Formula & Symmetry & Case & Theory & Result \\
\hline
KBa$_3$Bi$_4$O$_{12}$ & Pmm2 & - & r2SCAN+rVV10, from the Fermi surface & mean plasma frequency 3.71 eV \\
ZrTi$_3$N$_3$ & R3m & (01-18) slab & r²SCAN & surface energy 1.65 J/m² \\